First-principles data

r²SCAN+rVV10//rev-vdW-DF2 run on MoO2Cl2 adsorbed on Mo(110) (remark: the same calculation in rev-vdW-DF2 missed its lab check on binding energies) finished: Gibbs adsorption energy within the harmonic approximation at 200 °C and 10 Pa = -4.16 eV, Gibbs adsorption energy within the harmonic approximation at 300 °C and 10 Pa = -3.88 eV, Gibbs adsorption energy within the harmonic approximation at 400 °C and 10 Pa = -3.60 eV